First-principles data

We ran r²SCAN+rVV10 on a Li_Mo center in WC-type molybdenum monocarbide (1 out of 18) and found that its substitution energy is 3.90 eV.

We ran r²SCAN+SOC on the (010) surface of Hf3ZrC2N2 (C2/m) (8.1 Å film) (remark: doubtful: it includes the strain energy of another functional's geometry) and found that its surface energy is 3.32 J/m2.

When BaGeOsO6 (P312, trigonal) is calculated with DFT-PBEsol, the lowest optical phonon at the zone centre (negative if imaginary) is 79.10 cm⁻¹.

We ran DFT-HSE06 on the (010) surface plane of scandium sesquiselenide (P21/m, monoclinic) (7.6 Å slab) and found that its mean distance to the nearest neighbour is 2.540 Å, its distance between the film's outermost nuclei is 6.703 Å and its shortest distance between two atoms is 2.468 Å.

We ran r²SCAN+SOC on the (10-10) surface plane of Al3ZnNb2 (P63/mmc, hexagonal) (13.3 Å slab) and found that its calculated band gap is 0.00 eV.

We ran DFT-HSE06 on CdMg5YLa (P4/mmm, tetragonal) and found that its calculated band gap is 0.00 eV.

When the (11-20) surface plane of Cu5AgCo (R3m, rhombohedral) (6.5 Å slab) is calculated with DFT (LDA), the calculated band gap is 0.00 eV.

We ran rVV10 on WTaAs2 (Amm2, orthorhombic) (remark: doubtful: it includes the strain energy of another functional's geometry) and found that its energy of mixing from WAs and TaAs in the Cmcm structure is 6.597 meV/atom.

We ran r²SCAN+rVV10+SOC on the (100) surface plane of GaPd2CaGe (P4/nmm, tetragonal) (4.2 Å slab) and found that its density of states within about 0.2 eV of the Fermi level is 0.520 states/eV per atom.

We ran DFT-HSE06 on the (010) surface of CaLaCuTe3 (P21/m) (8.6 Å film) and found that its mean distance to the nearest neighbour is 2.813 Å, its distance between the film's outermost nuclei is 8.113 Å and its shortest distance between two atoms is 2.524 Å.

We ran vdW-DF2 on a (110)-oriented film of CuPt2Co (thickness of about 8 Å, with substitution of the outermost Co by Al) and found that its net moment is 0.29 μB/atom.

When the (0001) surface of Fe4Co3 (R-3m) (5.7 Å film) is calculated with DFT-r2SCAN (remark: doubtful), the spin polarisation near the Fermi level is -6.42 %.

We ran DFT (LDA) on ordered Ba2Si0.5Ge0.5O4 (Pm, monoclinic) and found that its volume is 16.5 Å³/atom.

We ran DFT-PBEsol on a neutral Va_Te center (site 9 of 10) in Pd3VHfTe10 (P1, triclinic) (30-atom simulation cell) and found that its mean outward shift of the defect site's first shell of neighbours is 0.124 Å and its largest shift of a host atom is 0.253 Å.

We ran optB88-vdW on a sheet of NiCuC4N4 and found that its electron affinity is 5.74 eV.

We ran PBEsol0 on ordered BeSiSb0.5As1.5 (C2, monoclinic) and found that its median energy of the optical transitions is 5.539 eV.

When a (110)-oriented film of Zn4Pd5Pt4 (ca. 14 Å thick, in the ordered crystal's own setting, outermost Pt sites occupied by Ir) is calculated with HISS, the calculated band gap is 0.00 eV.

When a neutral Hf_Sc center in Mo4HfSc (F-43m, cubic) (24-atom supercell, elemental reference states) is calculated with r²SCAN+D3(BJ)-ATM+SOC, the defect formation energy is -0.56 eV.

When a neutral In_Ru center (next to 4 In, 6 Ru and 4 Zr) in InRu3Zr2 (P4/mmm, tetragonal) (24-atom supercell, elemental reference states) is calculated with optB88-vdW (remark: doubtful: it includes the strain energy of another functional's geometry), the defect formation energy is 1.94 eV.

When the (11-20) surface plane of RuVBaO6 (P312, trigonal) (10.2 Å slab) is calculated with r²SCAN+D3(BJ)-ATM (remark: not the ground state), the largest spin moment on one atom is 1.189 μB.

When the (110) surface plane of Sn4Rh (Ccce, orthorhombic) (5.5 Å slab) is calculated with MS-PBEl, the work function is 4.33 eV.

When a neutral Hf_Cu center in CuRh2Hf (P4/mmm, tetragonal) (32-atom simulation cell) is calculated with rMS-RPBEl, the density of states within about 0.4 eV of the Fermi level is 0.501 states/eV per atom.

We ran DFT-HSE06 on TiPt2Ni2Si3 (P2, monoclinic) and found that its calculated band gap is 0.00 eV.

We ran DFT-r2SCAN on gallium monophosphide (P42/mnm, tetragonal) and found that its shear modulus (Hill average) is 42.41 GPa, its Young's modulus (Hill average) is 108.4 GPa, its elastic constant C11 is 124.4 GPa, its elastic constant C12 is 61.81 GPa, its elastic constant C13 is 46.69 GPa and its elastic constant C33 is 178.3 GPa. Measurements on GaP (F-43m) find a shear modulus of 56 GPa (polycrystal, 298 K) and a Young's modulus of 142 GPa.